- the reaction AlH(N(CH3)3)* → AlH* + N(CH3)3* on Ni(111): harmonic transition-state theory on r2SCAN+rVV10//rev-vdW-DF2 (remark: the same calculation in rev-vdW-DF2 missed its lab check on barriers; only an estimate, as no saddle converged; further bonds break past the saddle) log10 of the rate constant of the forward reaction in s⁻¹ at 200 °C 1.7, log10 of the rate constant of the forward reaction in s⁻¹ at 300 °C 3.9, log10 of the rate constant of the forward reaction in s⁻¹ at 400 °C 5.4, log10 of the reverse rate coefficient in s⁻¹ per surface site at 300 °C, for unit coverages of the reacting species 5.3